{"compound": "Ti2Ta", "space_group": "#191", "method": "r2SCAN meta-GGA", "density of states at the Fermi level [per eV per atom]": 0.76}